At the revTPSS level, HfZrN₂ (P6̄m2) shows a calculated band gap of 0.0 eV.
At the GW (G₀W₀@PBEsol) level, ScGe₂SbTe₅ (P3m1) (+1.5% biaxial strain in the (0001) plane) shows a calculated Eg^dir of 0.579 eV.
According to PBE0@PBE, HfZrO4 (I41/a) has a calculated Eg^dir of 6.984 eV.
At the r2SCAN level, HfW₅N₆ (P6̄m2) shows a near-Fermi-level density of states (DOS, window half-width ≈ 0.4 eV) of 0.492 states/eV per atom.
According to PET-OMat-S (machine-learned potential), Cu₃Mg₂CdAs₄ (P4̄2m) has an atomic volume of 21 Å^3/atom.
At the PBE level, thiospinel Co₃S₄ (+1.5% biaxial strain in the (110) plane) shows a density of 4.980 g/cc, a ⟨dNN⟩ of 2.176 Å, a minimum first-shell coordination distance d_min of Co of 2.138 Å, a distance from Co to its farthest first-shell neighbor of 2.274 Å and a strain along the (110) plane normal of -1.425 %. In experiments on unstrained Co3S4 (linneite, cubic, Fd-3m), the density is 4.86 g/cm³.
According to SevenNet-0+D3(BJ) (machine-learned potential), cubic perovskite NaTaO₃ (+3% uniaxial strain along [001]) has a lowest q = 0 optical phonon frequency ν_opt (minus sign if imaginary) of -190.3 1/cm.
According to PBEsol, HfZrVN₃ (Imm2) (+1% biaxial strain in the (001) plane) has a calculated band gap of 0.0 eV.
According to rigid-ion Morse (force field), Mg₃Al₂O₆ (R3m) (+1.6% biaxial strain in the (0001) plane) has an atomic volume of 11 Å^3/atom.
At the PBE level, Fe₃Co₃Ga₂C (P4mm) (+1% biaxial strain in the (001) plane) shows a near-Fermi-level density of states (DOS, window half-width ≈ 0.2 eV) of 0.647 states/eV per atom, a spin polarization near the Fermi level of -52.64 % and a largest single-site spin moment (m_max) of 2.479 μB.
At the PBE+D3(BJ) level, Cd₃In (Immm) shows an atomic volume of 23 Å^3/atom.
According to r2SCAN, a 2D sheet of CoNiO₄ has an ionisation energy of 8.2 eV.
At the PBE level, omega-Hf shows a near-Fermi-level density of states (DOS, window half-width ≈ 0.2 eV) of 0.765 states/eV per atom and an average vF of 3.810 10⁵ m/s.
At the PBEsol level, TiPtSi₂ (P2₁/m) shows an a of 5.549 Å, a cell length b of 3.699 Å, a unit cell dimension c of 5.959 Å, a density of 8.123 g/cc, a ⟨dNN⟩ of 2.461 Å and a cell angle beta (conventional cell) of 90.84 deg.
At the rSCAN level, Pt₄SiGe₃ (Pm) shows a near-Fermi-level density of states (DOS, window half-width ≈ 0.2 eV) of 0.233 states/eV per atom.
At the PET-OMAD-S (machine-learned potential) level, Na₂MgGeO₄ (C2/m) (-3% biaxial strain in the (001) plane) shows a strain energy of 15.88 meV/atom and a mean in-plane stress (negative in compression) of -8.733 GPa.